RPBE//r²SCAN+rVV10 predicts that the etch step (*O)3Si(NH2) + HF(g) → (*O)3SiF + NH3(g) (HF replacing NH2) on α-cristobalite SiO2(101) with 4.9 NH2 per nm² (1.63 nm² cell) (remark: not checked against measurements; the surface is metastable, as it has a lower form) has a ΔE_ads prior to reaction (< 0 when bound) of -0.47 eV, an E(separated products) − E(separated reactants) of -0.78 eV, an overall reaction energy at the best site identified (reactants and products both separated) of -0.91 eV, a ΔE (separated reactants → adsorbed products) of -0.89 eV and a desorption energy E_des of the volatile product of 0.11 eV.
HSE06 gives Co substituting for B in free-standing single-layer h-BN (remark: such sites, shapes and spins missed their lab check) a Co–N bond length to the nearest neighbor (q = -1) of 1.86 angstrom and a Bader charge of Co for the defect in charge state -1 of 1.14 e.
r²SCAN+rVV10//rev-vdW-DF2 gives the reaction (CH3)2NNH2* → N(CH3)2* + NH2* on Mo(110) precovered with 2.3 (EtCp) per nm² (slab cell with a surface area of 1.75 nm²) (remark: the same calculation in rev-vdW-DF2 missed its lab check on clean surfaces' barriers; any barrier to entering the layer is left out) an E_TS − E(gas-phase reactant) of -0.54 eV.
optB88-vdW//rev-vdW-DF2 predicts that the reaction Hf(NH3)I4* → Hf(NH2)I4* + H* on Hf/N-terminated HfN(100) (remark: the same calculation in rev-vdW-DF2 missed its lab check; a much lower path may exist) has a forward barrier E_a,fwd, referenced to the adsorbed reactant of 1.77 eV.
RPBE//r²SCAN+rVV10 gives the reaction Br* + H* → HBr(g) (recombinative desorption) at facing atoms of two dimer rows (Si-Br and Ge-H) on otherwise bare Si(001)-2×1 (A_cell = 2.36 nm²) (remark: not checked against measurements; a state with two lone dangling bonds may have a lower, spin-polarized form) a reaction energy ΔE with the products at infinite separation of 1.47 eV.
r²SCAN+rVV10 predicts that the reaction GeH3* + H* → GeH2* + H2(g) (elimination from an adsorbed fragment; the group's H leaves with the other site's H) at two bonded surface atoms (Ge-GeH3 and Ge-H) on otherwise H-covered Ge(110) (1.36 nm² cell) (remark: other bonds change too) has a change in zero-point energy on reaction to the separated products of -0.14 eV.
r²SCAN+rVV10 on rev-vdW-DF2 geometries predicts that an ordered monolayer of the amine C18H39N (R-NH2 → RNH2*, R = octadecyl) on clean Pt(111) single-crystal surface (molecules packed at 4.28 per nm², 2 to a cell) (remark: not checked against measurements) has an average reaction energy per adsorbate (uncoated surface and gas as reference, negative = favourable) of -2.62 eV and a substrate work function before coating of 5.84 eV.
B2GP-PLYP-D3(BJ)//ωB97X-D3(BJ) gives the gas-phase dissociative ionization e⁻ + ScCl2(OSiMe3) → ScCl(OSiMe3) + Cl⁺ + 2 e⁻ (remark: not checked against measurements) a thermochemical threshold at 0 K of 18.17 eV.
r²SCAN on HSE06 geometries gives the Al_Hf–N_O center in orthorhombic hafnium oxide (space group Pca21, orthorhombic) (charge +3, spin 1/2, on the O site with 3 Hf at a mean 2.10 Å, about C1 symmetry, nucleus: Hf with 7 O at 2.09 to 2.25 Å, 3.17 Å from the atom with the most spin) (remark: the electron may be partly the host's own; the isotropic part lacks core polarization) an A_iso(¹⁷⁷Hf) of 13.9 MHz and a ¹⁷⁷Hf dipolar HFC A_dip (A∥ = A_iso + 2A_dip) of 1.31 MHz.
PBEsol on HSE06 geometries predicts that Nb on Al's site in alpha-Al2O3 (space group R-3c) (charge 0, spin 1, about C3 symmetry, nucleus: Al with 6 O at 1.84 to 2.00 Å, 3.49 Å from the atom with the most spin, mean of 3 alike) (remark: the isotropic part lacks core polarization) has an isotropic hyperfine parameter a for ²⁷Al of 10.2 MHz and a ²⁷Al anisotropic hyperfine constant b (A∥ = a + 2b) of 0.79 MHz.
DD-r²SCAN + one-dimensional multiphonon theory with HSE06 coupling gives Cu on Ti's site in anatase TiO2 (space group I41/amd) (net spin 2 μB at charge -1 and 1 μB at charge -2) (remark: the carrier changes its orbital on the way; from an extrapolated curve; other routes probably dominate; such values missed their lab check badly, and real capture can be far faster) a direct multiphonon electron capture cross-section at room temperature, charge state -1 of 6.6e-20 cm².
HSE06+D3(BJ)//r²SCAN+rVV10 gives a 2-atom Bi cluster on Si(111), with one CH3 on each top Si atom (lowest form found, unreacted with the surface) (remark: the same calculation in r2SCAN+rVV10 missed its lab check) a per-atom dissociation energy of the supported cluster into isolated adatoms of 1.13 eV, a detachment energy of one atom to an isolated adatom of 2.26 eV and a binding energy per atom relative to free atoms (positive = bound) of 1.37 eV.